Crystal	Functional	Remark	Result
a-Se35As29Te25Ge11	r2SCAN meta-GGA	a learned potential made the glass	static relative permittivity 13.9
a-ZnO-In2O3-SiO2 (molar ratio 85.2:9.3:5.5)	r2SCAN meta-GGA	a learned potential made the glass	static relative permittivity 12.1
a-Al2O3–SiO2–ZrO2 (50.4 mol% Al2O3, 25.6 mol% SiO2, 24.1 mol% ZrO2)	r2SCAN+rVV10	a learned potential made the glass	gravimetric density 3.549 g/cc; elastic modulus (E) 141 GPa; mean coordination of the cations 4.83; average distance between bonded atoms 1.859 Å; formation energy per atom (E_form) -3.24 eV/atom
amorphous Si91Al9 oxynitride with 48% N	r2SCAN meta-GGA	a learned potential made the glass	static relative permittivity 6.23
a-SiO2–MgO–Al2O3 (60 mol% SiO2, 28.9 mol% MgO, 11.1 mol% Al2O3)	HSE06 hybrid DFT	a learned potential made the glass	calculated band gap Eg including band-tail states 5.54 eV
a-B26H21N24Si29 (mass density 2.261 g cm⁻³)	r2SCAN+rVV10	a learned potential made the glass	elastic modulus (E) 132 GPa; average distance between bonded atoms 1.826 Å; formation energy per atom (E_form) -0.372 eV/atom; pressure 2.6 GPa
a-Se38.1S26.4As24Ge11.5	a learned potential	-	specific mass 3.582 g/cc; number of atoms per unit volume 33.26 atoms/nm³; ⟨r⟩ 2.474
a-C65B25N10 (mass density 2.802 g cm⁻³)	r2SCAN+rVV10	a learned potential made the glass	elastic modulus (E) 445 GPa; ⟨CN⟩ 3.55; average distance between bonded atoms 1.531 Å; formation energy per atom (E_form) 0.292 eV/atom; pressure 9.2 GPa
a-Si0.85B0.15O1.06N0.57	r2SCAN with HSE06's shift	a learned potential made the glass	calculated Tauc gap 5.18 eV; refractive index at a wavelength of 633 nm 1.672
amorphous P14Se86	r2SCAN+rVV10	a learned potential made the glass	gravimetric density 4.035 g/cc; elastic modulus (E) 13.4 GPa; ⟨CN⟩ 2.14; average distance between bonded atoms 2.325 Å; formation energy per atom (E_form) 0.0680 eV/atom
a-ZrO2-SiO2 (molar ratio 83:17)	r2SCAN meta-GGA	a learned potential made the glass	static relative permittivity 19.8
a-HfO2–TiO2–MgO (57 mol% HfO2, 23 mol% TiO2, 20 mol% MgO)	r2SCAN with HSE06's shift	a learned potential made the glass	calculated Tauc gap 4.56 eV; refractive index at a wavelength of 633 nm 2.098